We ran vdW-DF-C09 on a (10-10) slab of NiAs-type PtSb (film thickness 3.7 Å) and found that its work function is 5.16 eV.
We ran DFT-r2SCAN on a (110) slab of YCu intermetallic in Pm-3m, #221 (film thickness 14.7 Å) and found that its work function is 3.29 eV.
We ran PBE+D3(BJ) on a sheet of TaHfSSe3 in Cm, #8 (2-layer slab) (remark: doubtful) and found that its work function is 4.95 eV.
We ran r²SCAN+rVV10 on a sheet of Sn2TaS5Se in Cm, #8 (2-layer slab) (remark: doubtful) and found that its work function is 5.87 eV.
We ran DFT-PBEsol on a (110) slab of B1 cadmium sulfide (film thickness 13.3 Å) and found that its work function is 5.00 eV. Measurements on CdS (P63mc) find a work function of 5.01 eV.
When a sheet of tin hydride (Sn3H) (Br-terminated in place of the outermost H) is calculated with DFT-PBE, the work function is 5.70 eV.
When P_C in a sheet of carbon (12.5% P-doped) is calculated with PBE+D3 (remark: doubtful), the work function is 4.35 eV.
When S substituting for P in a sheet of AgBiPCl (under +1% of biaxial strain in its plane, 11.1% S) is calculated with DFT-PBEsol (remark: doubtful), the work function is 3.65 eV.
We ran DFT-PBE on the (001) surface of WC in Cmcm (4.5 Å film) and found that its work function is 4.55 eV. Experimentally, WC (P-6m2) has a work function of 3.6 eV (Richardson value, A = 2.7 A/cm2K2, thermionic emission).
When a (11-20) slab of cobalt nickel silicide (CoNiSi4) in R-3m, #166 (film thickness 5.7 Å) is calculated with DFT-PBEsol, the work function is 4.93 eV.
When a (001) slab of sodium nickel selenide (NaNiSe2) in C2/c, #15 (film thickness 4.9 Å) is calculated with DFT-PBE, the work function is 4.88 eV.
We ran revPBE on the (110) surface of NbP in I41md (5.9 Å film) and found that its work function is 3.66 eV.
When neutral V_As in a sheet of TiAsCl (36-atom simulation cell) is calculated with DFT-PBEsol (remark: doubtful), the work function is 4.33 eV.
When a (010) slab of CoPtAl2 intermetallic in Pmc21, #26 (film thickness 20.6 Å) is calculated with DFT-PBE, the work function is 4.87 eV.
We ran DFT (LDA) on a (0001) slab of hcp cesium (film thickness 13.2 Å) and found that its work function is 2.29 eV. In experiments on Cs (Im-3m), the work function is 2.14 eV (thermionic).
When the (110) surface of LaIrP in I41md (5.8 Å film) is calculated with DFT-PBEsol, the work function is 3.29 eV.